Computed values

compound	system	functional	remark	result
interstitial-type H defect near the boundary of non-crystalline HfO2 on non-crystalline SiO2	2.5 Å from interface 2 in a-SiO2, bonded to 1 O for q = +1 and to 1 Si for q = -1	HSE06	one site in one model; includes a wider rearrangement of the stack; not converged with the cell's size; this method missed its lab check; includes rebonding	mass-weighted displacement ΔQ between the charge states (+1/-1) 17.5 amu^½ Å
amorphous 3:1:1 indium-gallium-zinc oxide	O atom (bonded to 1 In and 3 Zn at 1.96 to 2.14 Å), undefected host, quenched structure no. 4	HSE06 on r²SCAN geometries	such values missed their lab check; a learned potential made the glass	quadrupole coupling C_Q of ¹⁷O 3.59 MHz
the reaction Mo(C6H6)2* → Mo(cyclo[CCHCHCHCHCH])(C6H6)* + H* on Mo/N-terminated β-Mo2N(001)	-	r²SCAN+rVV10//rev-vdW-DF2	this method puts whole depositions too far uphill	reaction energy (each species adsorbed separately) -3.24 eV
clean Ir(111)	C atom (bonded to 2 H and C, and to Ir of the surface; one of 2 alike) of intact adsorbed C2H4, 0.98 nm⁻² coverage	PBEsol ΔSCF on r²SCAN+rVV10 geometries	not checked against measurements	core-level C 1s binding-energy shift (relative to C bonded to 2 H and C in gaseous C2H4, after adding the adsorbate-free surface's work function) -2.18 eV